First-principles data

In experiments on unstrained AgBr (Fm-3m), the hole mass is 0.79 m_e (single crystal, polaron mass; one of two values from band anisotropy, cyclotron resonance).
Q: What does WC give for AgBr (space group Fm-3m) (on the lattice of AgCl)?
A: The hole effective mass m_h* harmonically averaged over directions is 0.468 m₀.

Task: estimate the Tersoff (force field) result for trigonal ordered Ge0.75Si0.25 (space group No. 164).
Answer: cell volume per atom 21.9 Å^3/atom

Task: estimate the GGA-PBEsol result for monoclinic In2AlAs3 (space group No. 9) (biaxial ε_∥ = -1%, (010) plane).
Answer: theoretical minimum direct band gap 0.369 eV

Task: estimate the GGA-PBEsol result for orthorhombic ordered Hf0.25Zr0.25Ti0.5N (space group No. 47) (biaxial ε_∥ = -0.8%, (010) plane) (remark: without LO-TO splitting).
Answer: top zone-centre optical mode 648 cm-1

Task: estimate the GGA-PBE result for rhombohedral SiTiN2 (space group No. 166) (under 15 GPa pressure).
Answer: D(E) averaged from about 0.2 eV below to about 0.2 eV above E_F 0.144 states/eV per atom

Q: What does PET-OMat-S (machine-learned potential) give for hexagonal ScNbFe4 (space group No. 187)?
A: The E_f is -0.19 eV atom⁻¹.

Task: estimate the GGA-PBE result for tetragonal Zr2AlN3 (space group No. 139).
Answer: cell volume per atom 11.2 Å^3/atom

Task: estimate the PET-OMat-S (machine-learned potential) result for SnSi2C3 (space group I-4m2).
Answer: compression modulus 174 GPa

Q: What does MACE-MPA-0 (machine-learned potential) give for Ga2AlPAs2 (space group P3m1) (+0.5% biaxial strain in the (0001) plane)?
A: The strain-induced change in total energy is 0.567 meV atom⁻¹ and the half-trace of the in-plane stress tensor (compression negative) is 0.800 GPa.

Task: estimate the GGA-PBEsol result for In4AlP2Sb3 (space group Imm2) (-1% biaxial strain in the (001) plane).
Answer: strain-induced change in total energy 1.367 meV atom⁻¹ and half-trace of the in-plane stress tensor (compression negative) -0.741 GPa

Q: What does PET-OMAD-S+D3(BJ) (machine-learned potential) give for BiTaC2 (space group P63mc) (remark: doubtful: it relaxed to a cell whose proportions differ from the given one's by over 8%)?
A: The cell volume per atom is 17.3 Å^3/atom.

Task: estimate the GGA-PBEsol result for rhombohedral KCu4As2 (space group No. 166) (biaxial ε_∥ = -1.5%, (0001) plane).
Answer: D(E) averaged from about 0.2 eV below to about 0.2 eV above E_F 0.267 states/eV per atom